{"formula": "N diffusion along the (10-11)[1-210] symmetric tilt grain boundary in hcp Ti", "xc": "r²SCAN", "remark": "this method missed its lab check", "segregation energy relative to the most stable site in bulk Ti (negative = favourable) [eV]": -0.06}